First-principles data

| Compound | Symmetry | Case | Method | Remark | Result |
|---|---|---|---|---|---|
| K2ZnSiSe4 | Fddd | at 300 K | r2SCAN+rVV10 | - | κ_L along a 1.0 W/(m·K); lattice thermal conductivity κ_l in the b direction 0.37 W/(m·K); κ_L along c 0.45 W/(m·K) |
| Li4FeSbO6 | C2 | at 300 K | r2SCAN+U | - | κ_L along a 3.1 W/(m·K); lattice thermal conductivity κ_l in the b direction 2.9 W/(m·K); κ_L along c 2.4 W/(m·K) |
| rhombohedral lanthanum oxide fluoride | - | 600 K | r2SCAN | - | κ_ph 3.5 W/(m·K); isotopically pure κ_ph 3.5 W/(m·K); lattice thermal conductivity at a grain size of 100 nm 2.8 W/(m·K); thermal diffusivity due to phonons 1.4 mm²/s; volumetric heat capacity at constant volume 2.50 MJ/(m³ K); heat-capacity-weighted anharmonic linewidth-to-frequency ratio in percent 5.1 |
| beta-molybdic oxide | - | 300 K | r2SCAN | - | κ_L along a 4.2 W/(m·K); lattice thermal conductivity κ_l in the b direction 3.9 W/(m·K); κ_L along c 7.4 W/(m·K) |
| copper(II) diselenite (CuSe₂O₅) | C2/c, monoclinic | 300 K | r2SCAN+rVV10 | - | κ_ph 1.9 W/(m·K); isotopically pure κ_ph 1.9 W/(m·K); lattice thermal conductivity at a grain size of 100 nm 1.7 W/(m·K); thermal diffusivity due to phonons 0.83 mm²/s; volumetric heat capacity at constant volume 2.34 MJ/(m³ K); heat-capacity-weighted anharmonic linewidth-to-frequency ratio in percent 3.5 |
| Ti₃NiZnMgO₉ | P3, trigonal | 300 K | r2SCAN+U | - | κ_L along a 5.6 W/(m·K); lattice thermal conductivity κ_l in the b direction 5.6 W/(m·K); κ_L along c 6.4 W/(m·K) |
| Hf₂Te | C2/m, monoclinic | 600 K | r2SCAN | metallic, and in good metals electrons carry most of the heat; by r2SCAN, their part is 6.3 W/(m K) at 300 K; the lattice part leaves out scattering by electrons, so may be too high | κ_L along a 1.4 W/(m·K); lattice thermal conductivity κ_l in the b direction 2.1 W/(m·K); κ_L along c 1.6 W/(m·K) |
| CrFeSr₂AsO₃ | P4/nmm, tetragonal | 300 K | r2SCAN | - | κ_ph 5.8 W/(m·K); isotopically pure κ_ph 5.8 W/(m·K); lattice thermal conductivity at a grain size of 100 nm 3.8 W/(m·K); thermal diffusivity due to phonons 2.5 mm²/s; volumetric heat capacity at constant volume 2.32 MJ/(m³ K); heat-capacity-weighted anharmonic linewidth-to-frequency ratio in percent 1.7 |
| thortveitite-type indium pyrosilicate | - | 600 K | r2SCAN | - | κ_L along a 4.5 W/(m·K); lattice thermal conductivity κ_l in the b direction 3.9 W/(m·K); κ_L along c 4.9 W/(m·K) |
| CdZn2Te3 | Cc | at 300 K | r2SCAN+rVV10 | - | κ_L along a 6.2 W/(m·K); lattice thermal conductivity κ_l in the b direction 5.5 W/(m·K); κ_L along c 5.9 W/(m·K) |
| La₃O₃S | R3̄, rhombohedral | 300 K | r2SCAN | - | κ_ph 8.4 W/(m·K); isotopically pure κ_ph 8.4 W/(m·K); lattice thermal conductivity at a grain size of 100 nm 4.5 W/(m·K); thermal diffusivity due to phonons 4.8 mm²/s; volumetric heat capacity at constant volume 1.75 MJ/(m³ K); heat-capacity-weighted anharmonic linewidth-to-frequency ratio in percent 1.9 |
| olivine-type ZnTm₂S₄ | - | 300 K | r2SCAN | - | κ_L along a 3.6 W/(m·K); lattice thermal conductivity κ_l in the b direction 5.1 W/(m·K); κ_L along c 4.9 W/(m·K) |